Al2InB2As5 [C2], Cm ordering, 53% unlike pairs / r²SCAN / ΔE relative to the Cm ordered structure (37% unlike pairs) -5.346 meV atom⁻¹
1T-niobium disulphide [P-3m1], -1% uniaxial deformation along [0001] / r2SCAN+D3(BJ) / mean atomic volume 19.0 A^3/atom
Ir4Mg2SrSi4 [I-42m] / PET-MAD-S 1.6 (machine-learned potential) / single-crystal elastic constant C44 73.40 GPa / Poisson's ratio (Hill) 0.293 / longitudinal sound velocity v_l (polycrystalline) 5.176 km s⁻¹ / aggregate shear-wave velocity V_S 2.801 km s⁻¹ / elastic Debye temperature θ_D 355.7 K
W5Mo4 [I4/mmm], +4.5% uniaxial strain along [110], other dimensions held / GGA-PBEsol / average DOS within approximately ±0.2 eV of the Fermi level 0.537 states/eV per atom / strain energy 44.00 meV atom⁻¹ / uniaxial stress (tension positive) 19.22 GPa
Li8Cu [I4/mmm] / r²SCAN / D_calc 1.244 g/cm3
Na2HCl [P4/mmm] / MS0 / mean atomic volume 19.2 A^3/atom
In4AlP4Sb [Imm2], +1.5% biaxial strain in the (001) plane / r²SCAN / strong-absorption edge at α = 10 × 10⁴ cm⁻¹ 2.187 eV / R at 589 nm 33.42 % / 589 nm refractive index 3.693 / 193 nm refractive index 1.245 / extinction coefficient κ (λ = 193 nm) 2.468
NiRh4Sr2P3 [P-4m2], under biaxial strain of +1% in the (100) plane / GGA-PBEsol / c lattice constant 9.732 Å / D_calc 7.436 g/cm3 / mean NN distance 2.518 Å / minimum first-shell coordination distance d_min of Rh 2.337 Å / distance from rhodium to the furthest atom in its first coordination sphere 2.461 Å / out-of-plane strain ε_⊥ for the (100) orientation -1.148 %
Al5Sb3Se3 [Pmm2], +2.4% uniaxial deformation along [010] / r²SCAN / hole effective mass (harmonic mean over directions) 0.287 m₀ / strain energy 3.667 meV atom⁻¹ / uniaxial stress (tension positive) 1.707 GPa
Co5RuWNb [Pmm2] / WC (remark: doubtful: the average over energy may be far from the value at the Fermi level itself, and can even change the other way) / average DOS within approximately ±0.2 eV of the Fermi level 0.891 states/eV per atom
C4H8N2O2Se [P-1], -3% uniaxial deformation along [010] / LDA / hole effective mass (harmonic mean over directions) 3.627 m₀
K2MgI4 [Cmmm] / PET-OMAD-S+D3(BJ) (machine-learned potential) / VRH shear modulus G 10.68 GPa / Young's modulus (Voigt–Reuss–Hill average) 25.07 GPa / Poisson's ratio (Hill) 0.174 / longitudinal sound velocity v_l (polycrystalline) 2.784 km s⁻¹ / aggregate shear-wave velocity V_S 1.749 km s⁻¹ / elastic Debye temperature θ_D 165.6 K